Computed values

Task: estimate the r2SCAN+rVV10 result for the band of the symmetric Mo-O stretch of O bonded to Mo and Zn (mixed with the skeletal bend at Zn bonded to four O; one mode per cell) at the reacting site after the step O-H* + MoO2Cl2 → O-MoO2Cl* + HCl on hydroxylated wurtzite ZnO(0001) (5.6 bridging OH/nm²) (cell covering 1.1 square nanometres) (remark: such values missed their lab check in r2SCAN+rVV10; the slab has an unscreened polarization field; the product may have lower forms).
Answer: harmonic frequency 848 cm^-1 and harmonic band position after H → D exchange 851 cm^-1

Task: estimate the rev-vdW-DF2 result for C2H6(ads) → 2 CH3(ads) on Ru(10-15) (remark: not checked against measurements).
Answer: reaction energy at infinite separation of the adsorbed species -0.57 eV

Task: estimate the HSE06-D3(BJ)//r2SCAN+rVV10 result for the reaction O-H* + SiMe3(NC4H8) → O-SiMe3* + pyrrolidine (first ligand exchange) on amorphous SiO2 with a surface OH concentration of 4.1 per nm² (cell cross-section 1.45 nm² parallel to the surface) (remark: not checked against measurements; one patch of a glass that a learned potential made).
Answer: reactant adsorption energy (negative if bound) -1.27 eV, reaction energy ΔE, separated reactants → separated products -1.02 eV, energy of the adsorbed products relative to the separated reactants, before desorption -1.97 eV and product desorption energy 0.95 eV

Q: What does HSE06 hybrid DFT give for diffusion of the O vacancy along the (10-14) twin boundary in corundum Al2O3 (defect charge +2) (remark: not checked against measurements; no finite-size charge correction; the two grains differ in potential)?
A: The ΔEm ([-12-10]) is 1.01 eV, the ΔEm ([-2021]) is 0.87 eV and the lowest-direction migration energy relative to bulk is -0.99 eV.